{"compound": "Na2SnIrO6", "space_group": "P21/c", "method": "DFT-r2SCAN", "largest atomic moment [μB]": 1.10, "magnetisation [T]": 0.00, "lead of parallel spins over the best other order [meV per magnetic atom]": -50}
{"compound": "ZrMn2GaGe", "space_group": "I4mm", "method": "DFT-r2SCAN", "magnetic moment [μB per atom]": 0.00}
{"compound": "YSbO4", "space_group": "P2/c", "method": "DFT-HSE06", "computed least direct gap [eV]": 4.43, "computed band gap with spin-orbit coupling [eV]": 4.40}
{"compound": "LiMnO2", "space_group": "P21/c", "method": "r2SCAN+U", "magnetic moment [μB per atom]": 0.00}